A configurationally random alloy of LuV0.875Ni0.125O3 [No. 62] was studied in r2SCAN+U, where its mean nearest neighbour distances (V–O) equals 2.00 Å and its mean nearest neighbour distances (Ni–O) equals 2.06 Å. A silicon-on-hafnium substitution (Si_Hf) in ferroelectric orthorhombic HfO2 was studied in r2SCAN with HSE06 band edges (remark: further charges may be stable), where its zero phonon line (hole capture at charge -1) equals 4.74 eV, its relaxation energy (hole capture at charge -1) equals 2.06 eV, its mean phonon energy (hole capture at charge -1) equals 49 meV, its lower bound on the Huang Rhys factor (hole capture at charge -1) equals 42.0, its classical barrier to nonradiative capture (hole capture at charge -1) equals 0.87 eV and its emission peak if radiative (hole capture at charge -1) equals 2.68 eV.